W5Ta3 [R32] | GGA-PBEsol | D(E) averaged from about 0.2 eV below to about 0.2 eV above EF: 0.735 states/eV per atom
CsPH [C2/m] | r²SCAN | aggregate shear-wave velocity VS: 1.355 km/s | elastic Debye temperature θD: 148.6 K
ZnIn2GeAs4 [I-42m] | PBEsol0 | computed band gap Eg: 1.32 eV
SnPtMn [F-43m], with the lattice vectors of UPtSn | HSE | net magnetization: 1.54 μB/atom; vs measured: unstrained SnPtMn (C1b, F-43m): saturation moment per atom = 1.17 μB
Mg3P2O8 [Cmce] | HSE | computed minimum vertical band gap: 7.501 eV
NbYCN [P-6m2] | vdW-DF3-opt2 | D(E) averaged from about 0.2 eV below to about 0.2 eV above EF: 0.427 states/eV per atom
chalcopyrite zinc silicon phosphide [I-42d] | r²SCAN | reciprocal of the direction-averaged inverse hole effective mass: 0.293 m_0; vs measured: hole mass = 0.4 m_e
C12H4I4O2S4 [P-1], under biaxial strain of +1% in the (100) plane, other dimensions fixed | optPBE-vdW | computed band gap Eg: 0.00 eV
Ti5ZrHfSc [Amm2] | r²SCAN | D(E) averaged from about 0.2 eV below to about 0.2 eV above EF: 0.789 states/eV per atom
MoV2CrN4 [P-3m1], +1% biaxial strain parallel to (0001) | GGA-PBEsol | average volume per atom: 8.7 Å³/atom
SnPt5Mg [P4/mmm] | PET-OMat-S (machine-learned potential) | average volume per atom: 17.4 Å³/atom
Co2Cu3NiAl6 [Pm], +3% uniaxial strain along [001] | PET-OMat-S (machine-learned potential) | total energy per atom referenced to zero strain: 6.042 meV atom⁻¹ | uniaxial stress σ (positive in tension): 5.177 GPa
SnFe6Ge [P4/mmm] | LDA (VWN) | computed band gap Eg: 0.00 eV
ZrHfSiO6 [P3m1] | MACE-MPA-0 (machine-learned potential) | lowest zone-center optical phonon frequency (negative if imaginary): -280.5 cm-1
TiTa2HfO8 [P2/m], external pressure of 5 GPa | TASK | D(E) averaged from about 0.4 eV below to about 0.4 eV above EF: 0.241 states/eV per atom | spin polarization near EF: 95.59 % | highest spin moment of any atom: 0.964 μ_B
Zn2Ag3CuSr4 [Cm], +1% biaxial strain parallel to (001) | r2SCAN+D3(BJ) | D(E) averaged from about 0.2 eV below to about 0.2 eV above EF: 0.478 states/eV per atom
SnMg2SiN4 [I-42m], +1% uniaxial strain parallel to [001] | HSE | computed minimum vertical band gap: 3.254 eV | median optical transition energy E_med: 8.985 eV | total energy per atom referenced to zero strain: 0.637 meV atom⁻¹ | uniaxial stress σ (positive in tension): 1.804 GPa
CaRbSbBr6 [P312] | PET-MAD-S 1.6 (machine-learned potential) (remark: without LO-TO splitting) | highest Γ-point phonon frequency: 216 cm-1
Zr3P4 [I-43d] | SevenNet-l3i5 (machine-learned potential) | polycrystalline longitudinal elastic wave velocity vl: 6.221 km/s | aggregate shear-wave velocity VS: 2.835 km/s | elastic Debye temperature θD: 365.8 K
Cu2Y2Li [P4/mbm], external pressure of 4 GPa | r²SCAN | average volume per atom: 20.0 Å³/atom
Sc2Na2As2O [I4/mmm], +2.4% uniaxial strain parallel to [001] | r²SCAN | mean transverse normal strain: -0.189 %
C5H4O3 [P21/c], external pressure of 6 GPa | DD-PBE0 | computed minimum vertical band gap: 5.659 eV
half-Heusler CuMgSb, +3% biaxial strain parallel to (001) | r²SCAN | mass density: 5.688 g cm⁻³ | mean nearest-neighbor separation: 2.710 angstrom | minimum distance from Sb to its nearest neighbors: 2.710 angstrom | d_max from Sb to its first coordination shell: 2.710 angstrom | lattice strain perpendicular to the (001) planes: -2.549 %
FeV2TeO5 [Cm] | vdW-DF2 (remark: doubtful: it includes the strain energy of another functional's geometry) | formation energy per atom: -1.78 eV atom⁻¹
BeFe2Si [P4/mmm] | r2SCAN+rVV10 | D(E) averaged from about 0.2 eV below to about 0.2 eV above EF: 0.733 states/eV per atom | average Fermi velocity: 3.570 10⁵ m/s | spin polarization near EF: -72.24 % | highest spin moment of any atom: 0.736 μ_B
PbZn2Te4 [I-42m] | r2SCAN+D3(BJ) (remark: doubtful: it includes the strain energy of another functional's geometry) | formation energy per atom: -0.31 eV atom⁻¹
Cd4SeTe3 [P3m1], with the lattice vectors of Cd4STe3 | HSE12 | computed minimum vertical band gap: 1.549 eV
Co2Pt5Zr [I4/mmm], ferromagnetically ordered | GGA-PBEsol | a-axis length: 3.912 angstrom | c: 15.17 angstrom | mass density: 16.95 g cm⁻³ | mean nearest-neighbor separation: 2.636 angstrom
IrLiRbCl6 [P312], with the lattice vectors of CsLiIrCl6 | LDA | net magnetization: 0.10 μB/atom
diarsenic trisulfide [P-1], -1% biaxial strain parallel to (001) | r2SCAN+D3(BJ) | reciprocal of the direction-averaged inverse hole effective mass: 1.318 m_0 | total energy per atom referenced to zero strain: 1.049 meV atom⁻¹ | direction-averaged in-plane stress σip (positive for tension): -0.636 GPa
CrAgTeF2 [P4/mmm], up-up-down spin configuration | WC | computed band gap Eg: 0.00 eV
KCs5Sb2 [P-6m2] | SevenNet-0 (machine-learned potential) | bulk modulus: 10 GPa